Computed values

* carbon-depositing step CNC* → CN* + C* on the (111) face of nickel: r²SCAN+rVV10//rev-vdW-DF2 (remark: the same calculation in rev-vdW-DF2 missed its lab check) activation barrier from the adsorbed reactant 0.59 eV
* non-crystalline In–Ga–Zn oxide with [In]:[Ga]:[Zn] = 1:3:2, Ga atom (bonded to 4 O at 1.82 to 1.87 Å), defect-free, quenched sample 2: LAK on r²SCAN geometries (remark: such values missed their lab check; a learned potential made the glass) quadrupole coupling C_Q of ⁷¹Ga -6.7 MHz
* gas-phase EI fragmentation pathway GaF2(OH) + e⁻ → [GaF2]⁺ + OH + 2e⁻: PBE0-D3(BJ)//ωB97X-D3(BJ) (remark: not checked against measurements) thermochemical threshold energy at 0 K 13.36 eV
* amorphous In-Ga-Zn oxide (In:Ga:Zn = 10:1:1), In atom (with a share of the trapped electrons; neighbours O at 2.07, 2.13 and 2.13 Å; H at 2.34 Å; nearest metal In at 2.97 Å; 1.66 Å from the defect) at an O vacancy holding one H (charge -1; as H on metal; the missing O was bonded to 3 In and 1 Zn; nearest metals In at 1.7 Å, In at 2.0 Å, In at 2.3 Å, In at 3.5 Å and In at 3.9 Å): LAK on r²SCAN geometries (remark: such values missed their lab check, which had only other elements; a learned potential made the glass; it may ionize in a larger cell; metals trap two of the electrons, and in HSE06 such forms are almost never as stable as charge +1; the sign means little, as η is near 1) quadrupole coupling C_Q of ¹¹⁵In 202 MHz, field-gradient asymmetry η 0.91